{"formula": "potassium tritelluride", "sg": "Pnma", "case": "element: Te", "xc": "r²SCAN", "mean screening shift of Te 3d5/2 [eV]": 0.79}